compound & space group & system & functional & remark & result \\
\hline
MgScPtCu & F-43m & Ni substituting for Pt, 1 in 8 & PET-OMat-S (machine-learned potential) & - & ΔE_sub 1.65 eV \\
Ga2Mg & I4/mmm & (110) surface, 8.6 Å film & r2SCAN meta-GGA & - & mean density of states in a window of roughly ±0.2 eV centred on EF 0.375 states/eV per atom \\
BiMnCsCl6 & P312 & - & DSH & - & calculated widest DOS gap near the Fermi level EF 6.446 eV; calculated ε(lowest unoccupied) − ε(highest occupied) 6.446 eV; maximum site-projected spin moment 4.671 μB \\
CoLiRb2Cl6 & P-3m1 & - & r2SCAN meta-GGA & doubtful & electron effective mass m* 2.16 m_0 \\